DFT results

pyridine adsorbed on Ir(111), with a quarter layer of O in fcc hollows (2×2) (coverage 0.98 per nm², intact) was studied in r2SCAN+rVV10 (remark: at best metastable, as a reacted form is lower in r2SCAN+rVV10), where its shortest bond from adsorbate N to surface Ir equals 2.13 Å and its largest change in C-N bond length on adsorption equals 0.014 Å.